## Zr3Co6Al2In (Immm)
HISS results
mean density of states in a window of roughly ±0.4 eV centred on EF: 0.313 states/eV per atom
spin polarization around the Fermi energy: -30.44 %
largest single-site spin moment (m_max): 1.879 μ_B

## Nb6IrNi intermetallic (Pm-3, No. 200)
MACE-MPA-0 (machine-learned potential) results
bulk modulus: 204 GPa

## K3BrCl2F6 (C2/m, No. 12)
PET-MAD-S 1.6 (machine-learned potential) results
volume: 22.0 Å³/atom

## PtRh2Ga (Cmmm)
PBEsol results
bulk modulus: 250 GPa

## MgZn2WN4 (I-42m)
PBEsol results
remark: without LO-TO splitting
highest Γ-point phonon frequency: 885 cm-1

## GaIn4AsP4 (R3m, No. 160)
HSE06 results
calculated energy gap: 0.86 eV

## MgScGaO4 (magnesium scandium gallium oxide) (Imma, No. 74)
HLE17 results
average electron effective mass: 0.54 mₑ

## CaAuZn2Pb (I4mm)
HSE06 results
lowest ω_opt(Γ) (< 0 if imaginary): 44.43 cm-1